RPBE//rev-vdW-DF2 predicts that atomic H adsorbed on Ru(10-15) precovered with 5.9 CO per nm² (1.69 nm² cell) (remark: the same calculation in rev-vdW-DF2 missed its lab check on clean surfaces; the clean surface's cell may differ in width) has an adsorption energy penalty vs. the clean surface (positive = weaker binding) of 0.10 eV.